Simulation summary

1. oxygen vacancy occupied by one hydrogen atom in low-density amorphous InGaZnO4 (ρ = 5.53 g/cm³), site-averaged, EF at the CBM, relative to ½O2 and ½H2: DD-PBE0 (remark: a learned potential made the glass; not checked against measurements) formation energy (charge +1) 3.55 eV